crystal, symmetry, case, theory, remark, result
Sc₄AsS₃, I4/mmm, "(100) surface, 13.1 Å slab", r²SCAN+D3(BJ)-ATM, -, calculated bandgap 0.00 eV
MgPt₅P, P4/mmm, "arsenic at the phosphorus position (As(P)), 1 out of 4", GGA-PBEsol, -, D(E) averaged from about 0.4 eV below to about 0.4 eV above EF 0.422 states/eV per atom
CaAg₂, Imma, "neutral calcium vacancy (V(Ca)), 24-atom supercell", HSE, -, D(E) averaged from about 0.4 eV below to about 0.4 eV above EF 0.318 states/eV per atom
Mg6Si2N, Fm-3m, "(111) surface, 4.9 Å film", HSE, -, calculated bandgap 0.00 eV
Ti₃GaC, P4/mbm, "(101) surface, 11.8 Å slab", DFT-LDA, -, D(E) averaged from about 0.2 eV below to about 0.2 eV above EF 0.899 states/eV per atom
Fe5As4, Imm2, -, r²SCAN, -, magnetic moment per atom 1.36 Bohr magnetons per atom
MgHfO₃ (magnesium hafnate), R3̄, "neutral native hafnium interstitial (Hfᵢ), 40-atom supercell", PBEsol+SOC, -, calculated largest eigenvalue gap in the neighborhood of the Fermi level 3.823 eV; calculated energy of the lowest unoccupied state relative to the highest occupied state 0.000 eV
Sc₅Bi₄Te, I4/m, -, HSE, doubtful: it includes the strain energy of another functional's geometry, formation energy -0.96 eV atom⁻¹